Relaxed structures from a DFT study of Be on Ga's site next to interstitial H in Ga2O3 (C2/m)

They can include metastable forms and reference structures, such as a clean host or a free molecule. Learned potentials proposed many of the starting structures, and made any amorphous part.

A periodic cell (BeGa67HO102, charge +1, net moment 1 μB), relaxed in HSE06:
171
Lattice="-3.3664 -4.563 -11.2802 -1.3865 -12.168 5.6401 -10.8923 6.084 -5.6401" pbc="T T T"
Ga -13.552 1.514 -15.262
O -13.117 -4.568 -13.483
O -13.096 -1.526 -13.485
O -13.088 1.525 -13.484
Ga -10.222 -3.022 -12.924
Ga -10.195 0.011 -12.945
O -9.22 -1.517 -12.639
O -9.286 -4.562 -12.422
Ga -13.473 -6.097 -12.335
Ga -13.452 -3.043 -12.334
Ga -13.412 0 -12.323
O -11.588 -6.073 -11.65
O -5.409 -4.58 -11.626
O -11.564 -3.06 -11.635
O -11.536 -0.01 -11.642
O -13.599 -7.605 -10.919
O -7.535 -6.104 -10.861
O -13.649 -4.56 -10.919
O -7.444 -3.062 -10.903
O -13.593 -1.532 -10.909
Ga -11.804 -4.579 -10.271
Ga -11.694 -10.63 -10.245
Ga -11.655 -7.582 -10.245
Ga -5.593 -6.097 -10.245
Ga -5.56 -3.055 -10.22
Ga -11.701 -1.528 -10.233
Ga -11.704 1.519 -10.225
O -9.7 -4.701 -10.054
O -9.741 -7.467 -9.947
O -3.663 -6.082 -9.901
O -9.778 -1.566 -9.913
O -9.791 1.506 -9.909
Be -8.828 -6.181 -9.845
Ga -8.834 -9.031 -9.637
Ga -8.763 -3.07 -9.621
Ga -8.81 -0.022 -9.623
O -12.031 -12.152 -9.081
O -12.007 -9.096 -9.088
O -5.919 -7.593 -9.053
O -12.049 -6.063 -9.09
O -11.981 -3.076 -9.09
O -5.921 -1.538 -9.067
O -12.03 -0.013 -9.074
O -12.036 3.043 -9.07
O -5.925 -4.593 -9.04
H -7.421 -5.942 -8.275
O -8.369 -6.041 -8.117
O -8.354 -12.17 -7.856
O -8.368 -9.112 -7.857
O -8.375 -3.055 -7.849
O -8.355 -0.001 -7.844
Ga -5.465 -10.653 -7.305
Ga -11.578 -9.115 -7.308
Ga -5.409 -7.611 -7.294
Ga -11.602 -6.08 -7.317
Ga -5.385 -4.553 -7.282
Ga -11.589 -3.042 -7.299
Ga -5.449 -1.518 -7.295
Ga -11.593 0.001 -7.293
Ga -11.596 3.042 -7.288
O -10.573 -4.571 -7.093
O -4.483 -12.174 -7.014
O -10.597 -10.637 -7.008
O -4.465 -9.14 -7.005
O -10.582 -7.582 -7.046
O -4.43 -6.088 -6.994
O -4.438 -3.025 -7.003
O -10.603 -1.523 -7.008
O -10.605 1.522 -7.002
O -10.597 4.56 -7.007
Ga -8.687 -13.692 -6.696
Ga -8.686 -10.654 -6.706
Ga -8.704 -7.648 -6.676
Ga -8.708 -4.518 -6.65
Ga -2.523 -3.034 -6.684
Ga -8.694 -1.504 -6.683
Ga -8.691 1.527 -6.682
O -6.816 -7.562 -6.061
O -6.807 -4.59 -6.058
O -6.805 -13.704 -6.007
O -6.809 -10.64 -6.008
O -12.918 -9.116 -6.007
O -12.93 -6.077 -6.012
O -6.802 -1.532 -6.002
O -6.798 1.518 -5.995
O -8.864 -6.078 -5.369
O -8.851 -12.18 -5.28
O -8.851 -9.123 -5.278
O -2.693 -4.56 -5.27
O -8.848 -3.037 -5.274
O -2.703 -1.515 -5.265
O -8.85 0.001 -5.268
O -8.841 3.042 -5.268
Ga -6.972 -12.183 -4.592
Ga -6.973 -9.139 -4.588
Ga -13.092 -7.604 -4.589
Ga -6.939 -6.082 -4.632
Ga -6.95 -3.025 -4.585
Ga -6.958 0.01 -4.595
Ga -6.95 3.053 -4.593
O -5.043 -15.217 -4.257
O -5.062 -12.181 -4.268
O -5.065 -9.112 -4.282
O -11.169 -7.608 -4.29
O -5.036 -6.076 -4.283
O -11.169 -4.565 -4.316
O -5.04 -3.043 -4.285
O -11.19 -1.518 -4.275
O -11.195 1.529 -4.263
O -5.051 0.003 -4.239
Ga -4.047 -13.691 -3.983
Ga -4.101 -10.646 -3.977
Ga -10.2 -9.137 -3.974
Ga -4.055 -7.601 -3.984
Ga -10.187 -6.085 -4.003
Ga -4.041 -4.557 -3.972
Ga -10.208 -3.038 -3.979
Ga -4.055 -1.519 -3.972
Ga -10.208 0.006 -3.979
Ga -10.197 3.046 -3.983
O -7.309 -7.592 -3.469
O -7.306 -4.569 -3.474
O -7.302 -10.656 -3.434
O -7.277 -1.502 -3.418
O -7.27 1.519 -3.417
O -3.589 -13.68 -2.205
O -3.611 -10.642 -2.21
O -9.732 -9.127 -2.204
O -3.59 -7.606 -2.212
O -9.733 -6.078 -2.225
O -3.601 -4.549 -2.196
O -9.742 -3.044 -2.212
O -3.651 -1.513 -2.18
O -3.652 1.491 -2.182
Ga -6.843 -10.647 -1.656
Ga -6.846 -7.604 -1.685
Ga -6.849 -4.579 -1.691
Ga -6.863 -1.537 -1.638
O -5.855 -12.166 -1.358
O -5.858 -9.122 -1.389
O -5.852 -6.089 -1.398
O -11.99 -4.566 -1.371
O -5.873 -3.054 -1.4
Ga -10.067 -7.599 -1.052
Ga -3.937 -6.078 -1.052
Ga -3.938 -12.163 -1.044
Ga -3.943 -9.121 -1.049
Ga -10.072 -4.56 -1.042
Ga -3.97 -3.034 -1.005
Ga -3.933 -0.029 -0.986
O -2.041 -9.134 -0.374
O -8.179 -7.598 -0.375
O -2.048 -6.081 -0.363
O -8.176 -4.552 -0.377
O -2.053 -3.029 -0.353
O -4.101 -10.647 0.367
O -4.098 -7.603 0.353
O -10.227 -6.078 0.36
O -4.101 -4.554 0.364
Ga -2.207 -10.649 1.041
Ga -2.213 -7.602 1.042
Ga -2.22 -4.56 1.051
O -6.423 -9.109 1.368
O -6.417 -6.034 1.36
Ga -5.447 -7.569 1.645
Ga -5.446 -10.638 1.667
O -2.532 -12.168 2.208
O -2.541 -9.132 2.198
O -2.55 -6.083 2.202
Ga -2.08 -12.174 3.987
Ga -2.094 -9.136 3.977

A periodic cell (BeGa67HO102), relaxed in HSE06:
171
Lattice="-3.3664 -4.563 -11.2802 -1.3865 -12.168 5.6401 -10.8923 6.084 -5.6401" pbc="T T T"
Ga -13.568 -1.512 -15.259
Ga -13.568 1.515 -15.261
O -13.102 -4.569 -13.491
O -13.099 -1.527 -13.483
O -13.098 1.522 -13.483
Ga -10.206 -3.031 -12.952
Ga -10.196 0.008 -12.947
O -9.234 -4.558 -12.679
O -9.214 -1.514 -12.656
Ga -13.446 -6.088 -12.322
Ga -13.419 -3.057 -12.317
Ga -13.411 -0.005 -12.32
O -11.567 -6.089 -11.661
O -5.426 -4.577 -11.622
O -11.536 -3.051 -11.645
O -11.535 -0.004 -11.643
O -13.602 -7.615 -10.921
O -7.565 -6.087 -10.868
O -13.593 -4.563 -10.92
O -7.468 -3.061 -10.906
O -13.586 -1.529 -10.909
Ga -11.698 -10.627 -10.243
Ga -11.667 -7.579 -10.239
Ga -5.622 -6.084 -10.244
Ga -11.663 -4.595 -10.233
Ga -5.587 -3.054 -10.222
Ga -11.691 -1.543 -10.23
Ga -11.7 1.511 -10.225
O -9.762 -7.458 -9.94
Be -8.941 -6.088 -9.887
O -3.678 -6.083 -9.897
O -9.76 -4.718 -9.936
O -9.781 -1.587 -9.909
O -9.786 1.49 -9.91
Ga -8.842 -9.008 -9.63
Ga -8.837 -3.167 -9.631
Ga -8.809 -0.052 -9.629
O -12.033 -12.15 -9.083
O -12.017 -9.103 -9.084
O -12.109 -6.087 -9.078
O -12.016 -3.07 -9.079
O -5.908 -1.527 -9.071
O -12.031 -0.017 -9.074
O -12.032 3.036 -9.07
O -5.93 -7.584 -9.037
O -5.928 -4.585 -9.038
H -7.43 -6.089 -8.236
O -8.368 -6.087 -8.011
O -8.352 -12.166 -7.852
O -8.37 -9.112 -7.852
O -8.372 -3.06 -7.852
O -8.359 -0.006 -7.85
Ga -5.456 -13.696 -7.299
Ga -5.449 -10.654 -7.3
Ga -11.582 -9.118 -7.306
Ga -5.396 -7.618 -7.281
Ga -11.605 -6.084 -7.324
Ga -5.397 -4.555 -7.28
Ga -11.587 -3.049 -7.3
Ga -5.447 -1.518 -7.298
Ga -11.594 -0.003 -7.293
Ga -11.608 3.042 -7.284
O -4.467 -12.175 -7.01
O -10.598 -10.639 -7.007
O -4.445 -9.144 -7.002
O -10.591 -7.589 -7.03
O -4.433 -6.086 -6.988
O -10.593 -4.579 -7.029
O -4.444 -3.029 -6.999
O -10.605 -1.526 -7.003
O -10.613 1.522 -7.001
O -10.612 4.562 -7.004
Ga -8.688 -13.697 -6.688
Ga -8.684 -10.652 -6.701
Ga -8.704 -7.64 -6.672
Ga -8.705 -4.533 -6.673
Ga -2.529 -3.038 -6.678
Ga -8.689 -1.521 -6.702
Ga -8.694 1.52 -6.687
O -6.801 -13.694 -6.002
O -6.799 -10.639 -6.009
O -12.922 -9.123 -6.004
O -6.799 -7.582 -6.039
O -12.933 -6.083 -6.006
O -6.801 -4.59 -6.042
O -6.802 -1.531 -6.013
O -6.799 1.522 -6.011
O -8.846 -12.178 -5.281
O -8.846 -9.127 -5.274
O -8.857 -6.088 -5.337
O -2.696 -4.561 -5.265
O -8.85 -3.046 -5.277
O -2.705 -1.52 -5.263
O -8.853 0.005 -5.28
O -8.853 3.051 -5.275
Ga -6.956 -12.178 -4.594
Ga -6.953 -9.137 -4.592
Ga -13.093 -7.607 -4.588
Ga -6.941 -6.085 -4.619
Ga -6.957 -3.032 -4.593
Ga -6.96 0.009 -4.596
Ga -6.954 3.056 -4.602
O -5.055 -15.214 -4.257
O -5.04 -12.169 -4.27
O -5.039 -9.123 -4.277
O -11.171 -7.617 -4.283
O -5.032 -6.079 -4.273
O -11.176 -4.566 -4.287
O -5.043 -3.041 -4.281
O -11.185 -1.516 -4.273
O -5.044 0.008 -4.276
O -11.197 1.531 -4.26
Ga -4.049 -13.693 -3.981
Ga -4.043 -10.648 -3.985
Ga -10.199 -9.149 -3.978
Ga -4.044 -7.603 -3.979
Ga -10.192 -6.09 -3.996
Ga -4.044 -4.554 -3.965
Ga -10.202 -3.039 -3.979
Ga -4.058 -1.514 -3.966
Ga -10.201 0.009 -3.983
O -7.295 -7.601 -3.459
O -7.304 -4.572 -3.465
O -7.293 -10.653 -3.438
O -7.301 -1.516 -3.446
O -7.295 1.536 -3.447
O -3.598 -13.689 -2.201
O -3.606 -10.642 -2.203
O -9.742 -9.128 -2.204
O -3.594 -7.6 -2.203
O -9.741 -6.084 -2.217
O -3.602 -4.546 -2.188
O -9.745 -3.047 -2.209
O -3.61 -1.521 -2.187
O -3.607 1.509 -2.192
Ga -6.836 -10.647 -1.661
Ga -6.842 -7.604 -1.676
Ga -6.851 -4.571 -1.683
Ga -6.85 -1.519 -1.664
O -5.849 -12.166 -1.369
O -5.853 -9.122 -1.382
O -5.854 -6.085 -1.389
O -11.999 -4.571 -1.366
O -5.872 -3.049 -1.408
Ga -3.934 -12.165 -1.043
Ga -3.938 -9.121 -1.044
Ga -10.081 -7.602 -1.048
Ga -3.94 -6.072 -1.044
Ga -10.08 -4.561 -1.041
Ga -3.978 -3.019 -0.999
Ga -3.974 -0.021 -1.001
O -2.041 -9.128 -0.367
O -8.183 -7.599 -0.375
O -2.049 -6.077 -0.36
O -8.181 -4.562 -0.374
O -2.06 -3.028 -0.34
O -4.098 -10.643 0.369
O -4.098 -7.596 0.36
O -10.237 -6.082 0.364
O -4.106 -4.547 0.373
Ga -2.206 -10.648 1.045
Ga -2.209 -7.6 1.044
Ga -2.224 -4.552 1.057
O -6.424 -9.103 1.366
O -6.418 -6.024 1.365
Ga -5.445 -10.633 1.671
Ga -5.45 -7.561 1.652
O -2.534 -12.17 2.208
O -2.535 -9.126 2.202
O -2.543 -6.079 2.208
Ga -2.103 -12.173 3.992

A periodic cell (BeGa67HO102, charge +1, net moment 1 μB), relaxed in DD-r2SCAN (26.5% exact exchange):
171
Lattice="-3.3153 -4.5262 -11.2031 -1.3831 -12.0698 5.6015 -10.7797 6.0349 -5.6015" pbc="T T T"
Ga -13.395 1.502 -15.155
O -12.961 -4.531 -13.391
O -12.942 -1.513 -13.393
O -12.935 1.513 -13.391
Ga -10.082 0.007 -12.857
Ga -10.1 -3.008 -12.841
O -9.109 -1.508 -12.556
O -9.163 -4.524 -12.379
Ga -13.321 -6.048 -12.25
Ga -13.3 -3.018 -12.251
Ga -13.262 0 -12.237
O -11.45 -6.017 -11.562
O -11.404 -0.012 -11.557
O -5.345 -4.543 -11.543
O -11.427 -3.042 -11.548
O -13.454 -7.542 -10.847
O -7.453 -6.055 -10.783
O -13.513 -4.524 -10.848
O -7.362 -3.037 -10.833
O -13.447 -1.522 -10.838
Ga -11.571 -10.546 -10.174
Ga -11.532 -7.523 -10.175
Ga -5.529 -6.045 -10.175
Ga -11.695 -4.541 -10.199
Ga -5.492 -3.033 -10.154
Ga -11.573 -1.517 -10.165
Ga -11.579 1.507 -10.154
O -9.637 -7.417 -9.867
O -9.593 -4.663 -9.912
Be -8.712 -6.155 -9.754
O -3.618 -6.032 -9.829
O -9.669 -1.55 -9.838
O -9.686 1.497 -9.839
Ga -8.729 -8.969 -9.568
Ga -8.707 -0.015 -9.556
Ga -8.64 -3.023 -9.54
O -11.913 -12.055 -9.018
O -11.889 -9.025 -9.025
O -5.857 -7.53 -8.987
O -11.93 -6.015 -9.027
O -5.862 -4.553 -8.975
O -11.865 -3.051 -9.026
O -5.864 -1.528 -9.006
O -11.908 -0.014 -9.012
O -11.917 3.019 -9.007
H -7.322 -5.907 -8.203
O -8.265 -6.007 -8.043
O -8.254 -12.073 -7.802
O -8.267 -9.043 -7.802
O -8.268 -3.028 -7.783
O -8.257 0 -7.79
Ga -5.406 -10.568 -7.254
Ga -11.463 -9.044 -7.257
Ga -11.486 -6.033 -7.266
Ga -5.347 -7.551 -7.241
Ga -5.324 -4.513 -7.229
Ga -11.472 -3.019 -7.248
Ga -5.393 -1.505 -7.247
Ga -11.477 0 -7.243
Ga -11.483 3.018 -7.237
O -10.455 -4.536 -7.058
O -4.426 -12.078 -6.968
O -10.485 -10.554 -6.963
O -4.407 -9.069 -6.959
O -10.47 -7.523 -6.999
O -4.382 -2.997 -6.957
O -10.489 -1.512 -6.962
O -10.493 1.511 -6.956
O -10.488 4.524 -6.96
O -4.375 -6.039 -6.947
Ga -8.593 -13.583 -6.652
Ga -8.592 -10.57 -6.658
Ga -8.609 -7.587 -6.631
Ga -8.613 -4.482 -6.595
Ga -2.486 -3.008 -6.637
Ga -8.599 -1.488 -6.63
Ga -8.598 1.516 -6.635
O -6.73 -13.594 -5.96
O -6.732 -10.556 -5.962
O -12.785 -9.044 -5.96
O -6.739 -7.504 -6.013
O -12.795 -6.027 -5.966
O -6.729 -4.554 -6.011
O -6.726 -1.518 -5.956
O -6.723 1.507 -5.952
O -8.773 -6.029 -5.33
O -8.763 -12.081 -5.247
O -8.763 -9.049 -5.245
O -2.662 -4.524 -5.237
O -8.76 -3.013 -5.238
O -2.671 -1.503 -5.233
O -8.762 0.002 -5.236
O -8.755 3.019 -5.237
Ga -6.903 -12.086 -4.561
Ga -6.903 -9.064 -4.558
Ga -12.962 -7.542 -4.557
Ga -6.868 -6.034 -4.596
Ga -6.879 -3 -4.551
Ga -6.886 0.01 -4.561
Ga -6.881 3.027 -4.562
O -5.015 -9.036 -4.25
O -11.059 -7.544 -4.257
O -4.983 -6.028 -4.25
O -11.058 -4.528 -4.285
O -4.988 -3.02 -4.252
O -4.991 -15.094 -4.225
O -5.012 -12.086 -4.236
O -11.079 -1.505 -4.241
O -4.996 0.001 -4.213
O -11.085 1.517 -4.229
Ga -3.997 -13.581 -3.954
Ga -4.004 -7.541 -3.955
Ga -10.078 -6.035 -3.972
Ga -10.1 0.007 -3.95
Ga -10.091 3.023 -3.955
Ga -4.059 -10.561 -3.948
Ga -10.093 -9.06 -3.946
Ga -3.992 -4.522 -3.943
Ga -10.101 -3.012 -3.949
Ga -4.004 -1.508 -3.943
O -7.236 -10.57 -3.41
O -7.244 -7.531 -3.442
O -7.239 -4.533 -3.448
O -7.216 -1.493 -3.397
O -7.211 1.51 -3.398
O -3.542 -13.569 -2.19
O -3.566 -10.556 -2.197
O -9.631 -9.052 -2.189
O -3.544 -7.545 -2.197
O -9.632 -6.029 -2.207
O -3.555 -4.514 -2.18
O -9.638 -3.021 -2.194
O -3.597 -1.506 -2.166
O -3.594 1.482 -2.171
Ga -6.786 -7.542 -1.672
Ga -6.787 -4.539 -1.678
Ga -6.782 -10.56 -1.645
Ga -6.791 -1.515 -1.63
O -5.796 -12.067 -1.356
O -5.798 -9.048 -1.382
O -5.793 -6.039 -1.39
O -11.876 -4.531 -1.363
O -5.814 -3.028 -1.391
Ga -3.898 -12.065 -1.036
Ga -3.903 -9.048 -1.041
Ga -9.973 -7.537 -1.042
Ga -3.898 -6.03 -1.043
Ga -9.977 -4.525 -1.032
Ga -3.931 -3.011 -0.998
Ga -3.91 -0.028 -0.991
O -2.019 -9.061 -0.367
O -8.101 -7.536 -0.368
O -2.026 -6.033 -0.356
O -8.096 -4.514 -0.369
O -2.034 -3.005 -0.344
O -4.062 -7.543 0.347
O -4.065 -10.561 0.359
O -10.136 -6.029 0.355
O -4.067 -4.521 0.36
Ga -2.19 -10.563 1.035
Ga -2.196 -7.541 1.035
Ga -2.204 -4.522 1.046
O -6.368 -9.038 1.361
O -6.364 -5.991 1.354
Ga -5.394 -7.512 1.635
Ga -5.392 -10.553 1.655
O -2.521 -12.069 2.193
O -2.528 -9.058 2.184
O -2.539 -6.034 2.189
Ga -2.08 -12.076 3.961
Ga -2.088 -9.063 3.95

A periodic cell (BeGa67HO102), relaxed in DD-r2SCAN (26.5% exact exchange):
171
Lattice="-3.3153 -4.5262 -11.2031 -1.3831 -12.0698 5.6015 -10.7797 6.0349 -5.6015" pbc="T T T"
Ga -13.41 -1.5 -15.155
Ga -13.411 1.503 -15.156
O -12.949 -4.532 -13.4
O -12.946 -1.514 -13.391
O -12.945 1.51 -13.391
Ga -10.093 -3.007 -12.864
Ga -10.083 0.007 -12.858
O -9.124 -4.522 -12.593
O -9.104 -1.503 -12.571
Ga -13.297 -6.039 -12.239
Ga -13.271 -3.032 -12.233
Ga -13.263 -0.004 -12.234
O -11.438 -6.04 -11.579
O -11.406 -3.026 -11.562
O -11.405 -0.005 -11.559
O -5.354 -4.54 -11.538
O -13.459 -7.555 -10.849
O -7.476 -6.037 -10.795
O -13.45 -4.526 -10.848
O -7.383 -3.034 -10.834
O -13.443 -1.516 -10.838
Ga -11.575 -10.543 -10.173
Ga -11.547 -7.52 -10.17
Ga -5.554 -6.035 -10.173
Ga -11.543 -4.557 -10.164
Ga -5.52 -3.028 -10.151
Ga -11.567 -1.53 -10.16
Ga -11.574 1.499 -10.155
O -9.66 -7.402 -9.869
O -9.658 -4.675 -9.865
Be -8.842 -6.039 -9.817
O -3.631 -6.033 -9.826
O -9.675 -1.573 -9.838
O -9.68 1.478 -9.839
Ga -8.739 -8.938 -9.563
Ga -8.734 -3.14 -9.564
Ga -8.706 -0.051 -9.562
O -11.914 -12.053 -9.02
O -11.9 -9.031 -9.021
O -5.866 -7.523 -8.973
O -11.99 -6.038 -9.017
O -5.864 -4.547 -8.973
O -11.899 -3.044 -9.016
O -5.846 -1.514 -9.007
O -11.912 -0.016 -9.011
O -11.913 3.012 -9.007
H -7.341 -6.04 -8.187
O -8.27 -6.038 -7.951
O -8.253 -12.069 -7.797
O -8.271 -9.04 -7.798
O -8.272 -3.034 -7.798
O -8.26 -0.005 -7.796
Ga -11.467 -9.045 -7.256
Ga -11.489 -6.035 -7.275
Ga -11.472 -3.025 -7.25
Ga -5.398 -13.586 -7.249
Ga -5.391 -10.569 -7.25
Ga -5.336 -7.558 -7.23
Ga -5.337 -4.516 -7.229
Ga -5.389 -1.504 -7.248
Ga -11.479 -0.003 -7.243
Ga -11.493 3.017 -7.234
O -4.412 -12.078 -6.964
O -10.486 -10.553 -6.962
O -4.389 -9.072 -6.956
O -10.479 -7.528 -6.985
O -10.481 -4.542 -6.984
O -4.389 -3.002 -6.953
O -10.493 -1.513 -6.958
O -10.5 1.51 -6.955
O -10.5 4.525 -6.958
O -4.378 -6.037 -6.942
Ga -8.59 -10.567 -6.654
Ga -8.595 -1.509 -6.655
Ga -8.594 -13.587 -6.64
Ga -8.61 -7.578 -6.627
Ga -8.611 -4.497 -6.629
Ga -2.493 -3.013 -6.631
Ga -8.6 1.508 -6.641
O -6.725 -13.584 -5.956
O -6.723 -10.554 -5.964
O -12.788 -9.05 -5.958
O -6.724 -7.521 -5.995
O -12.799 -6.034 -5.961
O -6.726 -4.552 -5.997
O -6.726 -1.518 -5.967
O -6.724 1.511 -5.965
O -8.767 -6.039 -5.303
O -8.757 -12.078 -5.247
O -8.758 -9.053 -5.242
O -2.665 -4.524 -5.232
O -8.761 -3.021 -5.245
O -2.674 -1.508 -5.23
O -8.764 0.005 -5.247
O -8.764 3.026 -5.242
Ga -6.886 -12.079 -4.563
Ga -6.883 -9.063 -4.562
Ga -12.964 -7.545 -4.557
Ga -6.872 -6.036 -4.587
Ga -6.887 -3.008 -4.563
Ga -6.89 0.008 -4.565
Ga -6.884 3.03 -4.57
O -11.061 -7.555 -4.251
O -11.066 -4.53 -4.255
O -5.004 -15.091 -4.224
O -4.988 -12.07 -4.237
O -4.988 -9.048 -4.245
O -4.981 -6.029 -4.241
O -4.991 -3.017 -4.248
O -11.076 -1.504 -4.241
O -4.992 0.007 -4.243
O -11.088 1.518 -4.228
Ga -4 -13.582 -3.952
Ga -3.994 -10.562 -3.956
Ga -10.084 -6.041 -3.969
Ga -10.095 -3.014 -3.952
Ga -10.095 0.008 -3.956
Ga -10.092 -9.075 -3.95
Ga -3.996 -7.541 -3.95
Ga -3.995 -4.518 -3.936
Ga -4.009 -1.502 -3.938
O -7.227 -10.565 -3.413
O -7.23 -7.539 -3.434
O -7.238 -4.535 -3.44
O -7.236 -1.505 -3.421
O -7.23 1.523 -3.422
O -3.553 -13.577 -2.185
O -3.562 -10.555 -2.187
O -9.64 -9.054 -2.189
O -3.55 -7.538 -2.187
O -9.638 -6.036 -2.202
O -3.557 -4.509 -2.173
O -9.643 -3.023 -2.194
O -3.566 -1.509 -2.172
O -3.562 1.496 -2.177
Ga -6.782 -7.542 -1.664
Ga -6.791 -4.534 -1.671
Ga -6.789 -1.507 -1.653
Ga -6.775 -10.56 -1.649
O -5.79 -12.067 -1.361
O -5.795 -9.047 -1.374
O -5.795 -6.035 -1.381
O -11.883 -4.535 -1.359
O -5.813 -3.025 -1.4
Ga -3.895 -12.067 -1.034
Ga -3.899 -9.047 -1.035
Ga -9.984 -7.54 -1.04
Ga -3.901 -6.023 -1.034
Ga -9.983 -4.525 -1.034
Ga -3.938 -2.995 -0.991
Ga -3.934 -0.02 -0.994
O -2.021 -9.054 -0.36
O -8.104 -7.538 -0.367
O -2.028 -6.028 -0.352
O -8.103 -4.525 -0.368
O -2.04 -3.004 -0.333
O -4.064 -10.557 0.364
O -4.064 -7.535 0.355
O -10.146 -6.033 0.359
O -4.072 -4.512 0.368
Ga -2.189 -10.563 1.038
Ga -2.193 -7.539 1.038
Ga -2.208 -4.516 1.051
O -6.369 -9.031 1.361
O -6.364 -5.977 1.359
Ga -5.398 -7.501 1.643
Ga -5.393 -10.548 1.661
O -2.523 -12.072 2.194
O -2.524 -9.053 2.188
O -2.532 -6.031 2.194
Ga -2.097 -12.075 3.965

A periodic cell (BeGa67HO102, charge +1, net moment 1 μB), relaxed in r2SCAN:
171
Lattice="-3.3555 -4.5596 -11.2827 -1.3864 -12.1589 5.6413 -10.8701 6.0794 -5.6413" pbc="T T T"
Ga -13.518 1.513 -15.261
O -13.066 -4.565 -13.487
O -13.047 -1.527 -13.485
O -13.043 1.524 -13.486
Ga -10.178 0.013 -12.95
Ga -10.211 -3.01 -12.94
O -9.197 -1.515 -12.649
O -9.255 -4.56 -12.487
Ga -13.437 -6.09 -12.333
Ga -13.415 -3.044 -12.33
Ga -13.379 -0.001 -12.324
O -11.555 -6.074 -11.65
O -5.39 -4.574 -11.619
O -11.528 -3.055 -11.633
O -11.506 -0.007 -11.636
O -13.572 -7.601 -10.925
O -7.528 -6.088 -10.864
O -13.605 -4.558 -10.925
O -7.438 -3.061 -10.909
O -13.565 -1.53 -10.916
Ga -11.737 -4.577 -10.265
Ga -11.672 -10.624 -10.245
Ga -11.636 -7.582 -10.245
Ga -5.583 -6.089 -10.241
Ga -5.553 -3.05 -10.217
Ga -11.677 -1.525 -10.231
Ga -11.679 1.518 -10.224
O -9.706 -4.699 -10.04
O -9.73 -7.46 -9.942
O -3.657 -6.078 -9.895
O -9.762 -1.57 -9.909
O -9.771 1.501 -9.904
Be -8.842 -6.145 -9.845
Ga -8.815 -9.019 -9.634
Ga -8.769 -3.098 -9.625
Ga -8.786 -0.03 -9.622
O -12.025 -12.145 -9.083
O -12.004 -9.094 -9.088
O -12.051 -6.065 -9.09
O -11.981 -3.07 -9.089
O -5.919 -1.532 -9.069
O -12.024 -0.011 -9.073
O -12.03 3.042 -9.069
O -5.924 -7.584 -9.047
O -5.922 -4.585 -9.038
H -7.396 -5.981 -8.267
O -8.349 -6.046 -8.098
O -8.32 -12.162 -7.854
O -8.334 -9.106 -7.858
O -8.341 -3.054 -7.855
O -8.322 -0.003 -7.846
Ga -5.455 -10.646 -7.306
Ga -11.562 -9.109 -7.31
Ga -5.393 -7.608 -7.292
Ga -11.587 -6.078 -7.32
Ga -5.373 -4.548 -7.283
Ga -11.573 -3.04 -7.302
Ga -5.44 -1.515 -7.3
Ga -11.576 0.002 -7.295
Ga -11.581 3.041 -7.289
O -10.562 -7.579 -7.05
O -10.552 -4.569 -7.099
O -4.467 -12.166 -7.016
O -10.574 -10.629 -7.012
O -4.446 -9.137 -7.008
O -4.415 -6.083 -6.997
O -4.424 -3.02 -7.006
O -10.582 -1.522 -7.012
O -10.584 1.522 -7.006
O -10.575 4.556 -7.01
Ga -8.67 -13.682 -6.691
Ga -8.666 -10.645 -6.705
Ga -8.685 -7.639 -6.681
Ga -8.685 -4.52 -6.663
Ga -2.513 -3.032 -6.683
Ga -8.675 -1.508 -6.691
Ga -8.674 1.524 -6.685
O -6.795 -7.561 -6.053
O -6.786 -4.584 -6.051
O -6.788 -13.694 -5.999
O -6.789 -10.633 -6.002
O -12.89 -9.11 -5.998
O -12.902 -6.073 -6.003
O -6.785 -1.53 -6.001
O -6.78 1.517 -5.993
O -8.846 -6.075 -5.371
O -8.836 -12.171 -5.286
O -8.835 -9.117 -5.285
O -2.689 -4.555 -5.275
O -8.834 -3.036 -5.284
O -2.699 -1.513 -5.269
O -8.838 0.002 -5.277
O -8.828 3.04 -5.276
Ga -6.955 -12.171 -4.592
Ga -6.956 -9.13 -4.591
Ga -13.066 -7.598 -4.587
Ga -6.927 -6.079 -4.629
Ga -6.938 -3.029 -4.593
Ga -6.948 0.008 -4.602
Ga -6.937 3.052 -4.598
O -5.036 -15.204 -4.252
O -5.047 -12.168 -4.262
O -5.05 -9.107 -4.277
O -11.148 -7.604 -4.284
O -5.026 -6.072 -4.276
O -11.148 -4.562 -4.311
O -5.032 -3.041 -4.279
O -11.17 -1.517 -4.268
O -11.177 1.529 -4.256
O -5.046 0.002 -4.227
Ga -4.033 -13.681 -3.978
Ga -4.072 -10.638 -3.976
Ga -10.174 -9.133 -3.973
Ga -4.039 -7.596 -3.979
Ga -10.159 -6.082 -4
Ga -4.027 -4.554 -3.966
Ga -10.18 -3.035 -3.977
Ga -4.041 -1.519 -3.968
Ga -10.183 0.007 -3.977
Ga -10.172 3.044 -3.978
O -7.309 -7.589 -3.467
O -7.309 -4.567 -3.474
O -7.303 -10.647 -3.435
O -7.287 -1.506 -3.429
O -7.28 1.519 -3.427
O -3.564 -13.669 -2.203
O -3.584 -10.634 -2.208
O -9.698 -9.121 -2.203
O -3.564 -7.6 -2.209
O -9.699 -6.075 -2.223
O -3.577 -4.544 -2.192
O -9.704 -3.041 -2.211
O -3.624 -1.513 -2.178
O -3.626 1.49 -2.18
Ga -6.834 -10.638 -1.661
Ga -6.838 -7.6 -1.686
Ga -6.842 -4.578 -1.693
Ga -6.864 -1.546 -1.653
O -5.842 -12.156 -1.357
O -5.843 -9.116 -1.391
O -5.838 -6.086 -1.4
O -11.965 -4.562 -1.375
O -5.861 -3.053 -1.407
Ga -10.05 -7.595 -1.051
Ga -3.928 -12.154 -1.042
Ga -3.934 -9.114 -1.047
Ga -3.929 -6.073 -1.049
Ga -10.052 -4.558 -1.043
Ga -3.964 -3.03 -1.001
Ga -3.919 -0.028 -0.98
O -2.035 -9.126 -0.364
O -8.162 -7.594 -0.369
O -2.043 -6.074 -0.353
O -8.159 -4.552 -0.371
O -2.051 -3.024 -0.342
O -4.097 -10.639 0.364
O -4.094 -7.596 0.35
O -10.214 -6.075 0.355
O -4.1 -4.548 0.363
Ga -2.204 -10.641 1.046
Ga -2.211 -7.596 1.046
Ga -2.22 -4.555 1.057
O -6.415 -9.102 1.375
O -6.41 -6.029 1.367
Ga -5.432 -10.629 1.672
Ga -5.434 -7.562 1.652
O -2.546 -12.158 2.212
O -2.555 -9.125 2.202
O -2.564 -6.078 2.206
Ga -2.083 -12.164 3.988
Ga -2.097 -9.129 3.979
